Simulation summary

* HfMn3CuZn (R3m, #160): DFT (LDA) electronic density of states near the Fermi level (within about 0.4 eV) 0.987 states/eV per atom
* HfTi4ZrN6 (P4/mmm, #123): DFT-r2SCAN electronic density of states near the Fermi level (within about 0.4 eV) 0.377 states/eV per atom
* 9R-BaRuO3 (R-3m), +0.8% uniaxial strain along [0001]: DFT-r2SCAN electronic density of states near the Fermi level (within about 0.4 eV) 0.586 states/eV per atom, energy relative to the unstrained structure 0.612 meV/atom, uniaxial normal stress (compression negative) 1.779 GPa
* BaRhSi3 (Fmm2, #42): DFT-PBEsol electronic density of states near the Fermi level (within about 0.4 eV) 0.413 states/eV per atom, highest zone-center phonon frequency of the computed cell 344.4 cm⁻¹
* Sc9Hf2Zr (Immm, #71), -2.25% uniaxial strain parallel to [010]: DFT-r2SCAN electronic density of states near the Fermi level (within about 0.4 eV) 1.492 states/eV per atom, energy relative to the unstrained structure 1.222 meV/atom, uniaxial normal stress (compression negative) -0.916 GPa
* Mn3InC (Pm-3m, #221): LDA (VWN) electronic density of states near the Fermi level (within about 0.4 eV) 1.146 states/eV per atom, spin polarization near EF -30.31 %, largest atomic spin magnetic moment 2.202 μB
* HfZr3SeTe7 (Pm, #6): SOGGA electronic density of states near the Fermi level (within about 0.4 eV) 0.302 states/eV per atom
* Mn4Al3GaGe4 (I4mm, #107): AM05 electronic density of states near the Fermi level (within about 0.4 eV) 0.594 states/eV per atom, spin polarization near EF -41.70 %, largest atomic spin magnetic moment 1.680 μB